DFT results

* Hg1 Se1 Te1 Zn1 [P3m1, #156]: WC formation energy per atom -0.29 eV per atom
* C1 Ge2 N4 [Aea2, #41]: MACE-MPA-0 (machine-learned potential) formation energy per atom 0.01 eV per atom
* Re2 S3 Te1 [Imm2, #44]: PBE+D3(BJ) formation energy per atom -0.28 eV per atom
* Al2 C4 W3 Zr3 [P-3m1, #164]: DFT (LDA) (remark: doubtful: it includes the strain energy of another functional's geometry) formation energy per atom -0.45 eV per atom
* HfNb5N6 [P-31m]: DFT-PBEsol (remark: doubtful: it includes the strain energy of another functional's geometry) formation energy per atom -1.45 eV per atom
* Cu1 Ga1 S1 Se1 [P3m1, #156]: PBE+D4 (remark: doubtful: it includes the strain energy of another functional's geometry) formation energy per atom -0.23 eV per atom
* Co1 Cu1 Mn1 Ni5 [Pmmm, #47]: SevenNet-0 (machine-learned potential) formation energy per atom 0.03 eV per atom
* C3 Pb1 Si3 Sn1 [R3m, #160]: vdW-DF-cx formation energy per atom 0.01 eV per atom
* Al5 P4 Sb1 [I-4, #82]: revPBE+D3 formation energy per atom -0.54 eV per atom
* Hf1 Mo1 O5 [C2/m, #12], Cm order with 86% unlike pairs: DFT-PBEsol formation energy per atom -2.58 eV per atom
* Ag1 Cu1 N1 [P-6m2, #187]: DFT (LDA) formation energy per atom 0.39 eV per atom
* As3 Ga1 In1 Sb1 [P3m1, #156]: DFT-PBE formation energy per atom -0.02 eV per atom
* SnGaGe2 [Pmm2]: DFT (LDA) formation energy per atom 0.14 eV per atom
* Ga1 N2 Sc1 [P3m1, #156]: MS2 formation energy per atom -1.03 eV per atom
* Lu1 Nb1 O2 [R-3m, #166]: revPBE (remark: doubtful: it includes the strain energy of another functional's geometry) formation energy per atom -1.76 eV per atom
* Co4 Ti1 W1 [R-3m, #166]: LAK (remark: doubtful: it includes the strain energy of another functional's geometry) formation energy per atom 0.00 eV per atom